DFT results

## trigonal Fe₅Si (P-3m1)
EV93 results
net magnetic moment: 1.67 μB per atom

## (110)-oriented orthorhombic Sc₂Cu₂Sn surface (Cmmm), 15.8 Å thin film
HSE06 results
density of states within about 0.2 eV of the Fermi level: 0.572 states/eV per atom

## Ag2Cu2O3 (Fddd)
PBEsol results
lattice constant a: 8.308 Å
lattice constant b: 8.310 Å
lattice constant c: 10.55 Å

## LiGaO2 (I-42d)
r²SCAN+D3(BJ)-ATM results
computed smallest direct gap: 3.985 eV
observed: LiGaO2 (orthorhombic, Pna21): band gap 5.6 eV

## hexagonal GeSi₅ (P6₃mc), neutral Si vacancy (site 4 of 5), supercell of 48 atoms, under germanium-rich conditions
SCAN results
remark: doubtful: it includes the strain energy of another functional's geometry
formation energy: 3.05 eV

## Pb3SnO6 (R-3)
MACE-MPA-0 (machine-learned potential) results
lowest optical phonon at the zone centre (negative if imaginary): 58.02 cm⁻¹

## tetragonal HfZr₃O₈ (P-4m2)
r2SCAN results
lattice constant a: 3.592 Å
lattice constant c: 10.43 Å

## Rb2TeCl2Br4 (I4/m), (101) surface, 12.2 Å film
HSE06 results
ionization potential: 6.57 eV

## rhombohedral K₂H₆PbO₆ (R-3), S-for-O substitution, 1 out of 24
r²SCAN+rVV10 results
remark: doubtful: it relaxed to a cell whose proportions differ from the given one's by over 8%
substitution energy: 2.36 eV

## (11-20)-oriented rhombohedral YScAsTe surface (R3m), 6.0 Å thin film
r2SCAN results
surface energy: 1.08 J/m²

## (11-20)-oriented trigonal K₃Na₃Bi₂ surface (P3m1), 5.6 Å thin film
HSEsol results
electron affinity: 2.14 eV

## (110)-oriented tetragonal cobalt monoboride surface (I4₁/amd), 6.2 Å thin film
HSE06 results
computed band gap: 0.00 eV
observed: bulk CoB (Pnma): band gap 0 eV (a metal, no gap)

## tetragonal Sc₂TiMnSi₂ (P-4m2), neutral Mn self-interstitial, 24 atoms per supercell
r2SCAN results
remark: doubtful
density of states within about 0.4 eV of the Fermi level: 0.642 states/eV per atom
spin polarisation near the Fermi level: -15.04 %
net spin moment of the cell: 7.688 μB
largest spin moment on one atom: 3.119 μB

## Sc2Pd3Sn2 (R3m), neutral Sc vacancy (11-fold site), 28-atom cell
HISS results
density of states within about 0.4 eV of the Fermi level: 0.470 states/eV per atom

## (100)-oriented tetragonal BaPtZn₃ surface (I4mm), 6.6 Å thin film
PBEsol results
density of states within about 0.2 eV of the Fermi level: 0.418 states/eV per atom

## (10-10)-oriented trigonal MgLaPt₂Al₂ surface (P-3m1), 11.4 Å thin film
PBEsol results
work function: 4.40 eV